First-principles data

[DD-PBE0 on HSE06 geometries] gallium mononitride, manganese atom occupying a gallium lattice site complexed with a sulfur atom occupying a nitrogen lattice site, charge +1, spin 2, about Cs symmetry, nucleus: Ga with 4 N at 1.93 to 1.96 Å, 2.95 Å from the atom with the most spin: e²qQ/h for ⁶⁹Ga = -7.27 MHz, N↑ − N↓ in the atom's Voronoi cell = 0.007 electrons